Simulation summary

compound  symmetry  system  method  remark  result
Ru2Ni2Cu  I4/mmm  (110) surface, 5.5 Å film  r2SCAN  -  average DOS within approximately ±0.2 eV of the Fermi level 1.053 states/eV per atom
Ge4 Zr5  P6$_{3}$/mcm, no. 193  neutral hydrogen interstitial, simulation box of 36 atoms  optPBE-vdW  -  average DOS within approximately ±0.4 eV of the Fermi level 0.476 states/eV per atom
Ga1 Y3 Zn2  P4/mmm, no. 123  -  r2SCAN  -  average DOS within approximately ±0.2 eV of the Fermi level 0.742 states/eV per atom
Al6 Nb4 Rh1 Ru1  P$\bar{3}$m1, no. 164  -  HSE06  -  computed E$_{g}$ 0.0 eV
N3 V4  I4/mmm, no. 139  (100) facet, film thickness 6.1 Å  HSE06  doubtful: it includes the strain energy of another functional's geometry  γ$_{surf}$ 1.6 J m⁻²
Zr4Co5RhNi6  Fmmm  -  PET-OMat-S (machine-learned potential)  -  formation enthalpy -0.3 eV/atom
Co1 Cu3 Ni4  P3m1, no. 156  -  MACE-MPA-0 (machine-learned potential)  -  formation enthalpy 0.0 eV/atom
Ag1 S8 Sc5  I$\bar{4}$m2, no. 119  phosphorus replacing sulfur (next to 4 Sc), sublattice concentration 1/16  optB88-vdW  -  computed widest band gap in the vicinity of the Fermi level 1.231 eV; computed energy gap between occupied and unoccupied states 0.000 eV
Ti10Al3Sb3  P-62m  neutral Ar interstitial, 32-atom cell  r2SCAN  -  largest atomic shift in the host crystal 0.238 Å
SnGe3Te4  Pm  neutral H interstitial, 32-atom cell  HSE06  -  computed energy gap between occupied and unoccupied states 0.000 eV
Fe2 Ir5 Ni2  C2/m, no. 12  (001) facet, film thickness 11.1 Å  PBEsol  not the ground state  net spin moment 0.6 μ_B/atom
Cl1 I2 Zr1  Amm2, no. 38  bromine replacing iodine (site 2 of 3), sublattice concentration 1/16  HSE06+D3(BJ)  -  computed energy gap between occupied and unoccupied states 0.698 eV